{"compound": "gadolinium tin iodide Gd2SnI2", "space_group": "R-3m", "method": "r2SCAN+rVV10", "largest atomic moment [μB]": 7.10, "magnetisation [T]": 0.00, "lead of parallel spins over the best other order [meV per magnetic atom]": -17}
{"compound": "Ba2(CN2)Br2", "space_group": "C2/m", "method": "HSE", "calculated least direct gap [eV]": 5.25}
{"compound": "sodium zinc phosphide Na4ZnP2", "space_group": "R-3m", "method": "r2SCAN's bands fitted to HSE06's (with spin-orbit coupling)", "band gap of the bands used, in HSE06 with spin-orbit coupling [eV]": 1.60}
{"compound": "CaAlO(BO3)", "space_group": "Ccc2", "method": "Boltzmann equation in the hybrid HSE06", "share of the lattice thermal conductivity that is tunnelling between modes at 300 K by the Boltzmann equation in HSE06 [%]": 12.77, "ratio of the best direction's lattice thermal conductivity to the worst's at 300 K by the Boltzmann equation in HSE06": 1.54, "lattice thermal conductivity in its worst direction at 300 K by the Boltzmann equation in HSE06 [W/(m K)]": 2.97, "mean width of the phonons, as a share of their frequency, in HSE06 at 300 K [%]": 2.1, "mean lattice thermal conductivity in HSE06 at 300 K [W/(m K)]": 3.75}
{"compound": "Pd4SnSb3", "space_group": "Imm2", "method": "Meep, on r2SCAN", "wire-grid extinction ratio at 365 nm [dB]": 21.7, "wire-grid transmittance at 365 nm [%]": 64}
{"compound": "Ti3ON", "space_group": "R3c", "system": "(01-12) surface", "method": "r²SCAN", "surface energy [J/m2]": 2.0}
{"compound": "Rb3Ag3As2", "space_group": "R-3m", "method": "r2SCAN+rVV10", "bulk modulus [GPa]": 26}
{"compound": "dysprosium antimonide Dy5Sb2", "space_group": "Cmcm", "system": "(1 5 1)-oriented surface", "method": "r2SCAN+rVV10", "surface energy [J/m2]": 1.1}
{"compound": "HgCd4Te5", "space_group": "I-4", "system": "temperature: 300", "method": "r2SCAN+rVV10", "lattice thermal conductivity in its best direction at 300 K by the Boltzmann equation in r2SCAN [W/(m K)]": 1.45, "mean lattice thermal conductivity with one isotope of each element at 300 K by the Boltzmann equation in r2SCAN [W/(m K)]": 1.41, "share of the heat-carrying phonons' scattering that is by four-phonon collisions at 300 K by the Boltzmann equation in r2SCAN [%]": 30.4, "free path beyond which half of the heat is carried at 300 K by the Boltzmann equation in r2SCAN [nm]": 84.5, "lattice thermal conductivity along a at 300 K by the Boltzmann equation in r2SCAN [W/(m K)]": 1.45, "lattice thermal conductivity along b at 300 K by the Boltzmann equation in r2SCAN [W/(m K)]": 1.45}
{"compound": "two-layer pseudowollastonite (CaSiO3)", "space_group": "C2/c", "method": "HSE", "magnetic moment [μB/atom]": 0.0}
{"compound": "ordered GaTe0.25Se0.75", "space_group": "P6_3mc", "method": "r2SCAN+rVV10", "static dielectric constant": 10}
{"compound": "Sb2O(SO4)2", "space_group": "P4_12_12", "method": "HSE", "remark": "without LO-TO splitting", "highest zone-center phonon [cm-1]": 1245}
{"compound": "Hf6ON2(21-31) surface", "space_group": "P-31m", "method": "r²SCAN", "surface energy [J/m2]": 2.0}
{"compound": "Ti3TlN", "space_group": "Pm-3m", "system": "(100) surface", "method": "GGA-PBEsol", "surface energy [J/m2]": 1.7}
{"compound": "Zr-Nb-Co compound Zr3NbCo8", "space_group": "R3m", "system": "(10-14)-oriented surface", "method": "r²SCAN", "surface energy [J/m2]": 2.4}
{"compound": "magnesium scandium telluride MgSc2Te4", "space_group": "C2/m", "method": "r2SCAN+rVV10", "density [g/cm³]": 5.16, "cohesive energy [eV/atom]": 4.22}